Compound  Functional  Result
ZrN/HfO2 (2.3 nm)/SiO2 (0.7 nm) stack with 2 Al and 1 Ti in the cap plane, 3 vacancies in the oxygen plane, 4 vacancies in the contact plane and 2 O in the second plane  DFT (PBE)  work of separation 5.49 J/m²
A-type CoSi2 contact on silicon doped to 2.05 × 10²⁰ cm⁻³  Ours   (LDA)  work of separation 2.88 J/m²; EF depth into the slab bands 0.00 eV; base-10 logarithm of the contact resistivity to n-type material -9.14 Ω cm²; log10 of the p-type specific contact resistivity -8.55 Ω cm²
TiN on 1.9 nm HfO2 and 0.7 nm SiO2, oxygen plane with 3 N, contact plane with 4 Ga  PBEsol rigid separation  work of separation 5.33 J/m²